DFT results

AlF3 in its bulk form (R-3c), etch reaction AlF3(s) + 3 Hacnac(g) → Al(acnac)3(g) + 3 HF(g) (acnac = 4-iminopent-2-en-2-olate)
functional: ωB97M-V//r²SCAN+rVV10
remark: only r2SCAN+rVV10 has a lab check's verdict
total reaction energy per atom removed: 2.76 eV